IrN2 in P21/c by r2SCAN → bandgap temperature coefficient dE_g/dT at room temperature -0.22 meV/K, zero-point renormalization of the band gap -97 meV, ΔEg at room temperature relative to the static-lattice gap -134 meV, band gap shift ΔEg at room temperature relative to 0 K -37 meV, mean ε∞ 16.40
NbSe2Br2 in P-1, triclinic, electron transport by r²SCAN with spin–orbit coupling (remark: The undoped crystal's own electrons and holes change the coefficient by 10 μV/K or more up to 10¹⁸ per cm³ at 900 K, and the second set's often at heavier doping and lower temperature too. Those values hang on the gap, and on giving electrons and holes the same relaxation time. r2SCAN usually makes a gap too narrow. HSE06 gives these bands a gap of 1.84 eV) → maximum power factor per unit relaxation time (PF/τ) at room temperature 12 ×10¹⁰ W/(m K² s), maximum power factor per unit relaxation time (PF/τ) at 600 K 24 ×10¹⁰ W/(m K² s), maximum power factor per unit relaxation time (PF/τ) at 900 K 28 ×10¹⁰ W/(m K² s)
AlMgON in Pca21, orthorhombic by r2SCAN → powder SHG coefficient 1.20 pm/V, maximum SHG coefficient d for parallel pump and harmonic polarizations 2.94 pm/V, Miller's ratio 0.078 pm/V
Rb2AgNbSe4 in Fddd by r²SCAN+rVV10 → specific heat cv at 298 K 0.278 kJ/(kg K)
HoCsS2 in R-3m, rhombohedral, calculated at 300 K by r²SCAN+rVV10 → median mean free path of heat-carrying phonons 28 nm, median vg (heat carriers) 1.9 km/s, median relaxation time of heat-carrying phonons 13 ps
macedonite (lead titanate) by r2SCAN → average phonon frequency of the Pb atoms 79 cm^-1, average phonon frequency of the Ti atoms 325 cm^-1, average phonon frequency of the O atoms 383 cm^-1
Nd2O2(CN2) in P-3m1, electrons by r²SCAN with spin–orbit coupling → maximum power factor per unit relaxation time (PF/τ) at room temperature 16 ×10¹⁰ W/(m K² s), maximum power factor per unit relaxation time (PF/τ) at 600 K 33 ×10¹⁰ W/(m K² s), maximum power factor per unit relaxation time (PF/τ) at 900 K 45 ×10¹⁰ W/(m K² s)
Pd2B in Pnnm, orthorhombic, calculated at 600 K by r2SCAN → median mean free path of heat-carrying phonons 4.1 nm, median vg (heat carriers) 2.1 km/s, median relaxation time of heat-carrying phonons 2.1 ps